PBE run on ordered Ge0.25Si0.75 (#42), uniaxial strain ε = -1.5% along [001] finished: strain energy per atom = 1.487 meV atom⁻¹, uniaxial stress (tension positive) = -1.399 GPa
Vashishta (force field) run on O2Si (#182), +2.4% biaxial strain parallel to (10-10), zero out-of-plane strain finished: strain energy per atom = 4.443 meV atom⁻¹, average in-plane stress (tensile positive) = 1.861 GPa
PET-OMAD-S (machine-learned potential) run on Mo5N6Zr (#12), +1.6% (001) biaxial strain finished: strain energy per atom = 8.470 meV atom⁻¹, average in-plane stress (tensile positive) = 8.063 GPa
PBE run on GaO4Ta (#36), -1% (010) biaxial strain finished: strain energy per atom = 1.633 meV atom⁻¹, average in-plane stress (tensile positive) = -1.833 GPa
PBE run on GeSb2Te4, sheet, +4% uniaxial strain along the shortest lattice vector finished: strain energy per atom = 8.131 meV atom⁻¹, in-plane uniaxial stress (+ tensile, − compressive) = 2.955 N/m
PBE run on ordered In0.5Ga0.5S0.5Te0.5 (#6), +0.8% (001) biaxial strain finished: strain energy per atom = 0.313 meV atom⁻¹, average in-plane stress (tensile positive) = 0.296 GPa
rev-vdW-DF2 run on AlPS4 (I222), +2.4% biaxial strain in the (001) plane, other dimensions held finished: strain energy per atom = 5.522 meV atom⁻¹, average in-plane stress (tensile positive) = 1.574 GPa
PBE+D3 run on zinc-blende InAs (F-43m), -1% uniaxial strain along [001] finished: strain energy per atom = 0.491 meV atom⁻¹, uniaxial stress (tension positive) = -0.371 GPa